Calculated properties

Q: What does HSE06 give for RbBiO2 in C2/c?
A: The computed E_g^dir is 2.96 eV.

Task: estimate the r²SCAN result for ordered Mg₀.₂Zn₀.₈Ag in P4/mmm.
Answer: heat of formation -0.1 eV per atom